DFT results

aqueous [CdCl(OH)(H2O)4], octahedral, singlet
functional: ωB97M-V/SMD//B3LYP-D4 with 12 explicit outer waters
sum of IAO charges on the outer-shell water molecules: 0.05 e